Relaxed structures from a DFT study of the reaction (CH3)3CNH2* + O* → (CH3)3CNH* + OH* on Mo(110) precovered with 10.7 O per nm²

They can include metastable forms and reference structures, such as a clean host or a free molecule. Learned potentials proposed many of the starting structures, and made any amorphous part.

A slab (Mo64O12), relaxed in rev-vdW-DF2 with the first 32 atoms held:
76
Lattice="10.9074 0 0 -3.6358 10.2836 0 0 0 25" pbc="T T F"
Mo 0 0 6
Mo 2.727 0 6
Mo 5.454 0 6
Mo 8.181 0 6
Mo -0.909 2.571 6
Mo 1.818 2.571 6
Mo 4.545 2.571 6
Mo 7.272 2.571 6
Mo -1.818 5.142 6
Mo 0.909 5.142 6
Mo 3.636 5.142 6
Mo 6.363 5.142 6
Mo -2.727 7.713 6
Mo 0 7.713 6
Mo 2.727 7.713 6
Mo 5.454 7.713 6
Mo 0.909 1.285 8.226
Mo 3.636 1.285 8.226
Mo 6.363 1.285 8.226
Mo 9.089 1.285 8.226
Mo 0 3.856 8.226
Mo 2.727 3.856 8.226
Mo 5.454 3.856 8.226
Mo 8.181 3.856 8.226
Mo -0.909 6.427 8.226
Mo 1.818 6.427 8.226
Mo 4.545 6.427 8.226
Mo 7.272 6.427 8.226
Mo -1.818 8.998 8.226
Mo 0.909 8.998 8.226
Mo 3.636 8.998 8.226
Mo 6.363 8.998 8.226
Mo 4.551 2.573 10.448
Mo 7.313 2.556 10.428
Mo -1.8 5.119 10.449
Mo 6.355 5.137 10.447
Mo -0.886 2.551 10.458
Mo 1.813 2.571 10.471
Mo 0.948 5.105 10.473
Mo 3.656 5.119 10.47
Mo -2.716 7.697 10.464
Mo 0.03 7.689 10.495
Mo 2.775 7.691 10.488
Mo 5.465 7.698 10.483
Mo -3.635 10.282 10.476
Mo -0.9 10.271 10.481
Mo 1.842 10.279 10.481
Mo 4.568 10.278 10.479
Mo 3.625 1.201 12.64
Mo 5.548 3.786 12.555
Mo 8.177 3.874 12.573
Mo -0.778 6.42 12.649
Mo 7.44 6.429 12.628
Mo 0.906 1.214 12.72
Mo 6.315 1.233 12.67
Mo 0.009 3.844 12.724
Mo 1.993 6.372 12.704
Mo 1.013 8.896 12.734
Mo 3.737 8.934 12.719
Mo -1.739 8.965 12.74
Mo 6.471 8.989 12.721
Mo 9.043 1.28 12.75
Mo 2.788 3.678 12.794
Mo 4.713 6.388 12.802
O 4.202 4.714 13.819
O 0.544 5.487 13.843
O 2.268 0.326 13.897
O 4.931 0.308 13.859
O 7.623 0.34 13.886
O 10.384 0.341 13.922
O 1.363 2.886 13.902
O 9.411 3.002 13.853
O -0.425 7.991 13.896
O 2.343 7.964 13.91
O 5.08 7.972 13.908
O 7.775 7.965 13.889
